Task: estimate the r2SCAN+rVV10//rev-vdW-DF2 result for cyclo[CH(SiH)CHCHCHCH] on Si-terminated IrSi(011) (axes b < a < c) (remark: the same calculation in rev-vdW-DF2 missed its lab check).
Answer: formation energy (gas-phase references: SiH₄, CH₄, H₂) 3.97 eV

Q: What does rev-vdW-DF2 give for Ti(CH₃) on the Si-terminated C49-TiSi₂(021) surface (a < c < b) (remark: this method missed its lab check)?
A: The formation energy referenced to solid Ti and gas-phase CH₄ and H₂ is -0.37 eV.

Q: What does RPBE//rev-vdW-DF2 give for BH₂ adsorbed on Rh(111) already carrying 6.0 Cl adatoms per square nanometre (slab cell with a surface area of 1.01 nm²) (remark: the same calculation in rev-vdW-DF2 missed its lab check on clean surfaces)?
A: The reaction energy of formation from gaseous BH₃ and gaseous H₂ is -1.46 eV and the change in adsorption energy relative to the clean surface (positive = weaker binding) is 0.37 eV.

Task: estimate the r2SCAN+rVV10//rev-vdW-DF2 result for Zr(cyclo[CCHCHCHCH])Cp adsorbed on Si-terminated ZrSi2(021) (axes c < a < b) (remark: the same calculation in rev-vdW-DF2 missed its lab check).
Answer: formation energy referenced to solid Zr and gas-phase CH₄ and H₂ 8.48 eV

Task: estimate the r2SCAN+rVV10//rev-vdW-DF2 result for Al(CH3CH(CH2)CH3)Cl adsorbed on Al/Ir-terminated IrAl(110) (remark: the same calculation in rev-vdW-DF2 missed its lab check).
Answer: formation energy taking Al(s), CH₄(g), HCl(g) and H₂(g) as the reference states -0.52 eV

Task: estimate the RPBE//rev-vdW-DF2 result for CH adsorbed on Ru(0001) precovered with 5.9 I per nm² (1.02 nm² cell) (remark: the same calculation in rev-vdW-DF2 missed its lab check on clean surfaces).
Answer: reaction energy of formation from gaseous CH₄ and gaseous H₂ 1.44 eV and change in adsorption energy relative to the clean surface (positive = weaker binding) 0.58 eV

Task: estimate the HISS result for F_O in low-density a-InGaZnO₄ (5.24 g/cm³) (O position with first-shell Ga at 1.80, 1.87 Å and Zn at 1.95 Å in the undefected host, E_F at the CB minimum, (1/2)F₂ and (1/2)O₂ as energy references) (remark: a learned potential made the glass; not checked against measurements; one site in one model).
Answer: energy of formation for charge state +1 -0.14 eV

Q: What does rev-vdW-DF2 give for B2 adsorbed on Si-terminated NbSi2(10-12) (remark: this method missed its lab check)?
A: The reaction energy of formation from gaseous BH₃ and gaseous H₂ is -1.62 eV.

Task: estimate the rev-vdW-DF2 result for MoCl adsorbed on Mo(321) already carrying 7.2 Cl adatoms per square nanometre (slab cell with a surface area of 1.11 nm²) (remark: this method missed its lab check on clean surfaces; the layer rearranges into a higher form than its reference, and a lower one may exist; an adsorbed state may be short-lived).
Answer: formation energy referenced to solid Mo and gas-phase HCl and H₂ -0.14 eV and change in adsorption energy relative to the clean surface (positive = weaker binding) 1.69 eV

Task: estimate the optB88-vdW//rev-vdW-DF2 result for SiClN(CH3)2 adsorbed on Ni-terminated δ-Ni2Si(100) (axes b < a < c) (remark: the same calculation in rev-vdW-DF2 missed its lab check).
Answer: formation energy referenced to gas-phase CH₄, NH₃, SiH₄, HCl and H₂ -1.14 eV

Task: estimate the HSE06 hybrid DFT result for interstitial hydrogen in amorphous gallium zinc oxide (Ga:Zn = 1:5) (mean over 3 sites with 1 Zn around the site, Fermi level at the conduction band minimum, against ½H2) (remark: a learned potential made the glass; not checked against measurements).
Answer: formation energy of the defect with charge -1 (non-hydride configurations excluded at charge -1) 0.58 eV

Task: estimate the HSE06 hybrid DFT result for interstitial O in amorphous In-Ga-Zn oxide (In:Ga:Zn = 1:3:6) (mean over 4 sites with 1 Ga + 3 Zn around the defect's anion, Fermi level at the conduction band minimum, against ½O2) (remark: a learned potential made the glass; not checked against measurements, and a related check on crystals missed).
Answer: energy of formation for charge state -2 -1.26 eV